Within r²SCAN, orthorhombic AlGeVO$_{5}$ (Pnma) is found to have a largest local moment of 1.51 μB, a magnetization of 0.00 T and an energy change from FM to the most stable non-FM ordering of -9 meV per magnetic atom.
orthorhombic Cu$_{24}$Al$_{7}$Sn (Imm2) was studied in r²SCAN, where its ρ$_{calc}$ equals 7.73 g cm⁻³, its energy above the convex hull of competing phases equals 13 meV atom⁻¹, its cohesive energy equals 3.97 eV atom⁻¹ and its DOS at E$_{F}$ equals 0.30 per eV per atom.
tetragonal Pb$_{4}$LaTe$_{5}$ (I4/mmm) was studied in r²SCAN, where its magnetization M equals 0.0 Bohr magnetons per atom.
monoclinic Ca$_{16}$Si$_{7}$PoO$_{32}$ (Pm) was studied in PBE0, where its heat of formation equals -3.0 eV atom⁻¹.